Calculated properties

Formula & Symmetry & System & Functional & Result \\
\hline
wurtzite GaP & P6₃mc, hexagonal & +4.5% biaxial strain in the (11-20) plane, other dimensions held & GFN1-xTB (tight binding) & total energy per atom referenced to zero strain 42.50 meV per atom; ⟨σ∥⟩ (tension positive) 6.049 GPa \\
Zr₂TiPdSi₄ & Pm, monoclinic & - & DFT-PBE & unit-cell edge length a 5.078 Å; unit-cell edge length b 3.726 Å; c-axis length 7.077 Å; D_calc 5.568 g/cm^3; average nearest-neighbor distance 2.525 Å; interaxial angle β in the conventional cell 90.07 deg \\